Computed values

amorphous oxide with a metal composition of In:Ga:Zn = 1:3:6, 84 O atoms, defect-free, quenched sample 7
functional: r2SCAN
remark: not checked against measurements; a learned potential made the glass
standard deviation over atoms of the initial-state O 1s shift: 0.34 eV
lowest initial-state O 1s binding-energy shift (relative to their mean): -0.92 eV
highest initial-state O 1s binding-energy shift (relative to their mean): 0.74 eV